Simulation summary

1. tetragonal CeSnOS2 (space group P4/nmm, No. 129): r²SCAN mean interband ε2 from 800 to 2500 nm 3.6